| Formula | Space group | System | Theory | Maximum atom-resolved spin moment [μ_B] | Elastic strain energy [meV/atom] | Half-trace of the in-plane stress tensor (compression negative) [GPa] |
|---|---|---|---|---|---|---|
| PuNaCO5 | P63/mmc | under biaxial strain of +3.6% in the (11-20) plane, other dimensions fixed | r2SCAN | 2.419 | 9.964 | 3.136 |